Computed values

formula; space group; theory; mean electron mass [m_e]
Sn3PtS7Te; R3m; SCAN; 0.58